crystal, symmetry, system, method, remark, result
tetragonal CaNiO3, No. 140, "(1 0 0) facet, 7.6 Å thin film", CHGNet 0.3.0 (machine-learned potential), -, specific surface energy 0.71 J m-2
Ag4ZnIn2, C2/m, "(001) surface, 14.6 Å film", LDA, doubtful: it includes the strain energy of another functional's geometry, specific surface energy 0.78 J m-2
Cd8S6TeSe, Pm, -, PET-MAD-S 1.6 (machine-learned potential), -, "G_H 15.41 GPa; E_Hill 42.27 GPa; highest zone-center phonon frequency of the computed cell 293.4 cm⁻¹; energy of mixing ΔE_mix (reference states: Cd4S3Te and Cd4S3Se, both in space group R3m) 0.898 meV atom⁻¹; ν_H 0.371; polycrystalline longitudinal elastic wave velocity v_l 3.876 km s⁻¹"
monoclinic Mg2VI6, No. 12, "two-dimensional crystal, 2L", EV93, -, electron band mass 1.73 m₀
orthorhombic ordered Sn0.5Ge0.5InP2, No. 42, "neutral In-on-Sn antisite, 32-atom supercell, referenced to the pure elements", LDA, doubtful: it includes the strain energy of another functional's geometry, formation energy -0.28 eV
tetragonal Nb2Ni, No. 140, -, PBEsol, -, DOS within ~0.2 eV of E_F 1.178 states/eV per atom
rhombohedral KIrF6 (potassium hexafluoroiridate(V)), No. 166, -, r2SCAN, doubtful, electron band mass 6.19 m₀
cubic YGa3, No. 221, "(1 1 1) facet, 14.6 Å thin film", WC, -, DOS within ~0.2 eV of E_F 0.373 states/eV per atom